| crystal | system | method | remark | PE vs. resting slab + distant projectile [eV] |
|---|---|---|---|---|
| clean W(100) | one impact of a neutral 25 eV He atom, incident along the normal, on a line that passes 1.29 Å from W at the top and 1.64 Å from W at the top, slab at 0 K, at the moment of the greatest force on the projectile | PBEsol on r2SCAN geometries | not checked against measurements; one trajectory, not a mean | 17.58 |
| fluorinated monoclinic HfO2(-111), with 18.3 F per nm² | one impact of a neutral 25 eV F atom, incident along the normal, on a line that passes 1.14 Å from F 1.0 Å above the top and 1.30 Å from Hf 0.5 Å below the top, slab at 0 K, at the moment of the greatest force on the projectile | PBEsol on r2SCAN geometries | not checked against measurements; one trajectory, not a mean | 10.45 |
| F-Si(100)(2×1) with one Si-F bond on each dimer atom | one impact of a neutral 15 eV Ar atom, incident along the normal, aimed at a point 0.1 Å from the highest atom, which is F, on a line that passes 0.11 Å from F 1.5 Å above the top and 0.60 Å from Si at the top, slab at 0 K, at the moment of the greatest force on the projectile | DFT (r2SCAN) | not checked against measurements; one trajectory, not a mean | 6.58 |
| clean Pt(111) | one impact of a neutral 4 eV Xe atom, incident angle 45° (0° = normal), undeflected path 0.97 Å from one Pt and 1.34 Å from a second, both in the topmost layer, sample at 0 K, frame with the highest force on the projectile | r2SCAN+rVV10 on r2SCAN geometries | not checked against measurements; one trajectory, not a mean | 1.23 |